Calculations on an oxygen vacancy close to the Si(001)–SiO2 interface in structural model 3 (5.7 Å into the amorphous SiO2 from interface 1, total charge 0, reaction: Si-Si + NH3 → Si-NH2 + H-Si) with r²SCAN+rVV10 (remark: one path at one site in one model; an end point may not be fully relaxed; may include a change elsewhere in the stack; more than one step, with one saddle converged; not checked against measurements) yield an energy of the transition state relative to the neutral site alone and NH3 in the gas of 0.51 eV.